{"formula": "addition reaction MoOCl4 + BH3 → MoH(BH2O)Cl4 in the gas phase", "xc": "ωB97X-D3(BJ)", "remark": "a species has a lower, rearranged form", "entropy of reaction at 298 K and 1 bar [J/(mol K)]": -117.1, "ΔZPVE from reactants to products [kJ mol⁻¹]": 11.4}
{"formula": "ZrRu3C", "sg": "Pm-3m", "case": "at the r2SCAN equilibrium geometry", "xc": "LAK + Boltzmann transport with a constant mean free path", "remark": "the same calculation in r2SCAN missed its lab check; the mean Hall coefficient's sign depends on the scattering that is assumed", "ordinary Hall effect (OHE) coefficient at 295 K (weak field, negative for electrons) [×10⁻¹⁰ m³/C]": -0.360}
{"formula": "LiF (100)", "case": "reaction Li* + F* + SiBr4(g) → Li vacancy + LiBr(g) + SiFBr3(g) at a top Li atom (originally bonded to 5 F), 1.18 nm² slab cell", "xc": "ωB97M-V//r2SCAN+rVV10", "remark": "r2SCAN+rVV10 missed its lab check on which materials etch", "net reaction energy per atom removed [eV]": 3.03}
{"formula": "Y3Cu4Sn4", "sg": "Immm", "case": "crystal structure from r²SCAN, cell edges a, b, c in order of increasing length", "xc": "LAK", "(ρ₀λ)_a, constant mean free path [×10⁻¹⁶ Ω m²]": 24.7, "ρλ along the b axis at constant λ [×10⁻¹⁶ Ω m²]": 35.4, "ρ₀λ product along c (constant mean free path approximation) [×10⁻¹⁶ Ω m²]": 50.5, "ratio λ/⟨σ⟩ of mean free path to direction-averaged conductivity (constant λ) [×10⁻¹⁶ Ω m²]": 33.9}
{"formula": "HCN on Al/Co-terminated CoAl(110)", "xc": "r2SCAN+rVV10//rev-vdW-DF2", "remark": "the same calculation in rev-vdW-DF2 missed its lab check on binding energies; the slab's lower magnetic state isn't used", "harmonic Gibbs free energy of adsorption at 10 Pa and 200 °C [eV]": -1.41, "harmonic Gibbs free energy of adsorption at 10 Pa and 300 °C [eV]": -1.15, "harmonic Gibbs free energy of adsorption at 10 Pa and 400 °C [eV]": -0.89}
{"formula": "a-InGaZnO4 (cooling rate 270 K/ps)", "case": "Ga atom (bonded to 4 O at 1.78 to 1.86 Å), pristine, quenched model 7", "xc": "HSE06 on r2SCAN geometries", "remark": "such values missed their lab check; a learned potential made the glass", "NQCC C_Q for Ga-71 [MHz]": -15.5}
{"formula": "monoclinic ZrO2", "sg": "P21/c", "case": "F on O's site next to interstitial F, in its lowest form at each charge", "xc": "DD-r2SCAN", "remark": "not checked against measurements", "defect relaxation volume for q = 0 [Å³]": 0.0, "formation energy sensitivity to equibiaxial tensile strain in the (001) plane for the defect with charge 0, ∂E_form/∂ε [meV/%]": 42, "slope of defect formation energy vs. axial tensile strain, uniaxial stress in the [100] direction, q = 0 [meV/%]": 46}
{"formula": "SrCu2Ga", "sg": "R-3m", "case": "r2SCAN structure", "xc": "r2SCAN + SOC", "average Fermi velocity [×10⁵ m/s]": 8.58}
{"formula": "amorphous TiO2 film surface with an areal OH density of 4.1/nm²", "case": "reaction Ru(tmm)(CO)3 → Ru(tmm)(CO)2* + CO (Ru(tmm)(CO)3 = tricarbonyl(trimethylenemethane)ruthenium) at a full inhibitor layer of acetylacetone (enol) (bound by Hacac + OH* → C5H7O2* + H2O; 2.0 per nm²), less one molecule per cell,, 1.46 nm² supercell, gas pressure 10 Pa", "xc": "transition-state theory on ωB97M-V//r2SCAN+rVV10", "remark": "not checked against measurements; from a constrained structure, not a true saddle; one patch of a glass that a learned potential made; with estimated vibrations", "kB T² d ln k/dT for the reaction from the adsorbed state at 250 °C [eV]": 1.93, "lg(k/s⁻¹) for the reaction starting from the adsorbed state, 250 °C": -5.9, "base-10 logarithm of the reverse rate coefficient in s⁻¹ at 250 °C": 4.2, "log10 of the reactive uptake coefficient at 250 °C": -16.3}
{"formula": "gaseous ZrCl3(OSiH3)", "case": "name: trichloro(siloxo)zirconium", "xc": "PBE0-D3(BJ)//ωB97X-D3(BJ)", "remark": "not checked against measurements", "vertical ionization energy [eV]": 11.01, "adiabatic IE [eV]": 10.69, "electron affinity (vertical) [eV]": 0.51, "EA (adiabatic) [eV]": 1.23, "vertical electron detachment energy of the anion [eV]": 2.12}
{"formula": "reaction CH3CH(CH3)NC(CH3)(O)NCH(CH3)CH3* → iPr-amd* + O* on Co(0001)", "case": "iPr-amd: N,N'-diisopropylacetamidinate", "xc": "harmonic transition-state theory on rev-vdW-DF2", "remark": "this method missed its lab check on barriers", "log10 of the forward rate coefficient in s⁻¹ at 200 °C": 11.9, "log10 of the forward rate coefficient in s⁻¹ at 300 °C": 12.2, "log10 of the forward rate coefficient in s⁻¹ at 400 °C": 12.4, "log10 of the site-normalized backward rate constant in s⁻¹ at unit coverages, 300 °C": -1.3}
{"formula": "cleavage of a bond to H in SiH3N(C(CH3)(NCH3))(CH3)* forming SiH2N(C(CH3)(NCH3))(CH3)* and H* on ruthenium (10-15)", "xc": "harmonic transition-state theory on r2SCAN+rVV10//rev-vdW-DF2", "remark": "the same calculation in rev-vdW-DF2 missed its lab check on barriers; it probably has a faster way to split", "log10 of the site-normalized backward rate constant in s⁻¹ at unit coverages, 300 °C": 9.6, "log10 of the reactive uptake coefficient per gas-surface collision at T = 300 °C": 0.0}
{"formula": "(2×1)-reconstructed Si(100) surface with each dimer atom capped by one H", "case": "O atom (in C3H6O2; bonded to C, and to Si of the surface) of reacted EtCOOH (inserted into a surface Si-Si bond), θ = 0.85 nm⁻²", "xc": "PBEsol ΔSCF on r2SCAN+rVV10 geometries", "remark": "other products may be lower", "O 1s BE (vs. E_vac of the adsorbate-free surface, one-point calibration to experiment) [eV]": 536.43}
{"formula": "the reaction SiH3SiH2* → SiH3* + SiH2* on Si-terminated NbSi2(10-12)", "xc": "rev-vdW-DF2", "remark": "not checked against measurements", "surface reaction energy ΔE, each adsorbate in its own cell [eV]": -0.34}
{"formula": "Si:B (Fd-3m, [B] = 9.2×10²⁰ cm⁻³, 1.85% of Si sites)", "case": "neutral dopants on a regular lattice, r2SCAN cell of the dopant-free crystal, SOC off", "xc": "TASK on r2SCAN geometries", "remark": "not checked against measurements", "calculated host Eg without dopants [eV]": 1.024}
{"formula": "aqueous [NbOF5]²⁻", "case": "octahedral, singlet", "xc": "B3LYP-D4/C-PCM with no outer waters", "ZPE correction [kJ mol⁻¹]": 30.6, "niobium coordination number (CN)": 6}